PBEsol ΔSCF on r2SCAN+rVV10 geometries predicts that a C atom (in C6H19AlHfN3O2; bonded to 3 H and N; one of 6 alike) of the adsorbed product of the step Al-O-H* + Hf(NMe2)4 → Al-O-Hf(NMe2)3* + HNMe2 (earlier: AlMe3 monomer binds at O-H and loses Me as CH4, then H2O replaces the grafted group's Me with OH, releasing CH4 (twice)) on SiO2(101) (α-cristobalite, single SiOH: 4.9 nm⁻²) (coverage = 0.61/nm2) (remark: not checked against measurements; the product may have lower forms) has a core-level C 1s binding-energy shift (relative to C bonded to 3 H and N in gaseous Hf(NMe2)4) of -0.13 eV.